Computed values

Compound, Symmetry, Functional, Bulk modulus K [GPa]
SnMoS4, Cm, rVV10, 36
monoclinic SrCaTi2F10, C2, DFT (PBEsol), 71
monoclinic InGa2Al2P3Sb2, Cm, MACE-MPA-0 (machine-learned potential), 65
tetragonal Y3Ag2In, P4/mmm, PET-OMAD-S (machine-learned potential), 65
Al4SbAs3, Pm-3m, DFT (LDA), 83
tetragonal Ga4NP2Sb, P-4m2, HSE03, 89
trigonal InAlBAs3, P3m1, hybrid DFT (HSE06), 76
tetragonal PdAu2In, P4/mmm, DFT (PBEsol), 156
tetragonal SrMg6Al2, P4/mmm, DFT (PBEsol), 40
ScPdSn, F-43m, DFT (PBEsol), 105
monoclinic RbAgZnS2, C2/c, DFT (PBEsol), 46
tetragonal YPtAu2, I4/mmm, MACE-MPA-0 (machine-learned potential), 127
orthorhombic HfZr2Ta3Mn6, Cmmm, SevenNet-l3i5 (machine-learned potential), 172
MgTaNi2, P4/mmm, DFT (PBEsol), 116
orthorhombic SrYAgTe3, Cmcm, PET-OMAD-S+D3(BJ) (machine-learned potential), 45
La2ZnAl3, R-3m, PET-MAD-S 1.6 (machine-learned potential), 57
tetragonal CoCu8, I4/mmm, EAM (force field), 134
trigonal Co2SnSi2, P-3m1, PET-OMAD-S (machine-learned potential), 155
trigonal ScPd2Mg2, P-3m1, DFT (PBEsol), 83
CaTlSbBr3Cl3, P1, PET-OMAD-S (machine-learned potential), 15
monoclinic Cu2ZnSiS3Se, Cm, DFT (PBEsol), 87
tetragonal Y2TiNbGe2, P-4m2, PET-OMat-S (machine-learned potential), 86
trigonal IrPt2Al2, P-3m1, DFT (PBEsol), 203
trigonal YAlWS6, P312, DFT (PBEsol), 73
tetragonal ScHfZr2N, P4/mmm, DFT (PBEsol), 136
MgHfIrRh, F-43m, HISS, 197
trigonal Sc2Te, P-3m1, DFT (PBEsol), 60
triclinic V4AlZn5, P1, PET-OMat-S (machine-learned potential), 115
rhombohedral AuAlTe2, R-3m, DFT (PBEsol), 50
orthorhombic Mg2CdZn2Te5, Imm2, DFT (PBEsol), 42
CaCuP, P63/mmc, DFT (r2SCAN), 80
orthorhombic InBiO4, Cmmm, DFT (r2SCAN), 157